We ran r2SCAN+rVV10 on rhombohedral GeTe and found that its MFP below which phonons contribute 50% of κ_lat at 300 K (r²SCAN, BTE) is 13.9 nm, its average LTC at 300 K excluding isotope scattering, from r2SCAN Boltzmann transport calculations is 4.10 W m⁻¹ K⁻¹, its fractional four-phonon contribution to the inverse lifetime of heat-carrying phonons at 300 K from Boltzmann transport theory at the r2SCAN level is 15 % and its lattice thermal conductivity along the most conductive direction at 300 K (BTE, r2SCAN) is 4.61 W m⁻¹ K⁻¹. We ran r2SCAN meta-GGA on FePS (space group P2_1/c) (temperature: 300) and found that its MFP below which phonons contribute 50% of κ_lat at 300 K (r²SCAN, BTE) is 70.1 nm.